Compound & Symmetry & Case & Theory & Remark & Result & measured \\
\hline
InSb-I & - & -0.5% uniaxial strain along [001] & PBE & - & calculated E$_{g}$ 0.00 eV & unstrained InSb (zincblende, F-43m): band gap 0.18 eV (298 K) \\
Ge2Sb4Se3Te5 & R3m & - & rev-vdW-DF2 & - & E$_{f}$ -0.16 eV/atom & - \\
HgZnSiSe4 & I-4 & - & PBE & without LO-TO splitting & ω$_{max}$(Γ) 401 cm-1 & - \\
Cs$_{2}$Sn$_{4}$Cl$_{5}$Br$_{5}$ & Cm & - & PBE & - & bulk modulus B$_{0}$ 7 GPa & - \\